Calculations on Pb4P in I4/mmm with PET-MAD-S 1.6 (machine-learned potential) yield a bulk modulus of 30 GPa. Calculations on monoclinic H₂CdGeO₄ in Pm with SevenNet-l3i5 (machine-learned potential) yield a bulk modulus of 113 GPa. With optB88-vdW, we obtain for GeSiO4 in I-4 a bulk modulus of 36 GPa. With PBEsol, we obtain for tetragonal HfTiC₂ (hafnium titanium carbide) in P4/mmm a bulk modulus of 255 GPa. Calculations on tetragonal SnGeSi₁₄ in P4̄m2 with GFN1-xTB (tight binding) yield a bulk modulus of 82 GPa. With PET-MAD-S 1.6 (machine-learned potential), we obtain for tetragonal Mg₅S₄Te in I4̄m2 a bulk modulus of 53 GPa. With MACE-MPA-0 (machine-learned potential), we obtain for cubic MgPbAl₄O₈ (magnesium lead aluminum oxide) in F4̄3m (fixed MgCdAl₄O₈ cell) a bulk modulus of 209 GPa. Calculations on Fe3CoNi in Fmm2 with MEAM (force field) yield a bulk modulus of 189 GPa. In experiments on PbS (Fm-3m), the bulk modulus is 59.3 GPa (galena, single crystal, 298 K, from single-crystal elastic constants). Calculations on B1 PbS with PBE yield a bulk modulus of 53 GPa. Calculations on tetragonal Ag₂TiMoO₆ (silver titanium molybdenum oxide) in P4/mmm with CHGNet 0.3.0 (machine-learned potential) yield a bulk modulus of 165 GPa. With MACE-MPA-0 (machine-learned potential), we obtain for monoclinic Ru₂PbSi (ruthenium lead silicide) in P2₁ a bulk modulus of 145 GPa. Calculations on B2 MgPd with SevenNet-l3i5 (machine-learned potential) yield a bulk modulus of 97 GPa. With SevenNet-0 (machine-learned potential), we obtain for monoclinic intermetallic NiCuAl₂ in Cm a bulk modulus of 136 GPa. Calculations on rhombohedral BiRuTi₂O₆ (bismuth ruthenium titanium oxide) in R3 with PET-OMat-S (machine-learned potential) yield a bulk modulus of 161 GPa. Calculations on orthorhombic CdHg₂S₃ (cadmium mercury sulfide) in Imm2 with MACE-MPA-0 (machine-learned potential) yield a bulk modulus of 49 GPa. With PBEsol, we obtain for cubic Ga₄PN₃ in P4̄3m (fixed Al₄PN₃ cell) a bulk modulus of 185 GPa. Calculations on rock-salt LuS in Fm-3m with PBEsol yield a bulk modulus of 118 GPa. With MACE-MPA-0 (machine-learned potential), we obtain for rhombohedral GeSb₇ in R3m a bulk modulus of 35 GPa. Calculations on orthorhombic SnSi₅Ge₆ in Pmm2 with GFN1-xTB (tight binding) yield a bulk modulus of 75 GPa. Experimentally, Ti (P63/mmc) has a bulk modulus of 105.1 GPa (isothermal). With GFN1-xTB (tight binding), we obtain for fcc Ti a bulk modulus of 152 GPa. Experiment gives InN (Fm-3m) a bulk modulus of 163 GPa (rock-salt, high-pressure phase, zero-pressure value, energy-dispersive XRD). With PBEsol, we obtain for rock-salt InN in Fm-3m a bulk modulus of 180 GPa. With PET-OMat-S (machine-learned potential), we obtain for rhombohedral Hf₃Ge₃N₈ in R3 a bulk modulus of 148 GPa. With SevenNet-0 (machine-learned potential), we obtain for orthorhombic Te₂SO₉ in Cmmm a bulk modulus of 115 GPa. With PET-OMat-S (machine-learned potential), we obtain for tetragonal CeCo₂SnGe (cerium cobalt tin germanide) in I4mm a bulk modulus of 95 GPa.